formula; symmetry; system; theory; electron effective mass [m₀]
Bi4Te3Se3; -; nanosheet; RPBE; 0.10
ZrGeO4; Cmmm; -; r2SCAN meta-GGA; 0.39
Ga3InO6; Cm; +4.5% equibiaxial strain in (001); DFT (PBE); 0.18
HfNI; R-3m; -; DFT-LDA; 1.03
Cd2Mg5O7; I4/mmm; +3% biaxial (001) strain at constant perpendicular cell length; DFT (PBE); 0.24
GaIn3Te2Se2; P3m1; +2% [1-100] uniaxial strain; r2SCAN+D4; 0.10
TiZrBa2O6; Fm-3m; +0.5% equibiaxial strain in (001); DFT-LDA; 0.55
SnSi2O6; C2; -2.25% biaxial (001) strain at constant perpendicular cell length; DFT (PBE); 0.62